First-principles data

Calculations on the electron-induced loss of a singly charged fluorine cation from gas-phase HfF(NH₂) leaving neutral Hf(NH₂) and 2 free electrons with B2GP-PLYP-D3(BJ)//ωB97X-D3(BJ) (remark: not checked against measurements; the spin-orbit correction may lower a closed shell slightly too much) yield a thermochemical threshold Eth(0 K) of 24.25 eV.